Computed values

| Formula | Functional | Remark | Result |
|---|---|---|---|
| rhombohedral LaCuO2(01-12) on perovskite CaSnO3(010) | r2SCAN+rVV10 | - | work of separation 1.71 J/m²; shortest distance across 2.06 Å; interface dipole -0.911 eV |
| tetragonal PbClF(001) on orthorhombic PbZrO3(001) | r2SCAN+rVV10 | - | work of separation 0.946 J/m²; shortest distance across 2.37 Å; interface dipole 1.48 eV |
| orthorhombic BiTi8O7(010)/orthorhombic PbCl2(001) stack | r2SCAN+rVV10 with HSE06 band edges | this method failed a lab check: a barrier's change between two metals on one substrate | electron barrier 0.617 eV; hole barrier 3.64 eV |
| hexagonal SrIn2P2(0001) deposited on tetragonal SnF4(001) | r2SCAN+rVV10 with HSE06 band edges | - | valence offset (film less substrate) 5.30 eV; conduction offset (film less substrate) 0.761 eV |